First-principles data

Calculations on SrTi(PO$_4$)$_2$ (C2/c) (temperature: 300, grain: 20, mass of: Sr, mass: 24.3) with Boltzmann equation in r²SCAN, with Sr's mass set to 24.3 yield a relative coherence contribution to the lattice thermal conductivity at 300 K (BTE, r2SCAN, one element's mass changed) of 14.59 %, a r2SCAN BTE 4ph share of heat-carrying phonon scattering at T = 300 K with mass substitution on one element of 11.3 %, a phonon mean free path at 50% cumulative lattice thermal conductivity at 300 K (BTE, r2SCAN, one element's mass changed) of 16.1 nm, a κ$_{ph}$,a (300 K, r2SCAN BTE, modified mass for one atomic species) of 2.26 W/(m·K), a b-axis lattice thermal conductivity at 300 K (BTE, r2SCAN) with the atomic mass of one element changed of 5.00 W/(m·K) and a lattice thermal conductivity along the c axis at 300 K (BTE, r2SCAN, one element's mass modified) of 3.33 W/(m·K). Calculations on Ti$_2$ON$_2$ (P1) with DFT-r2SCAN yield a V/N of 10.5 A^3/atom.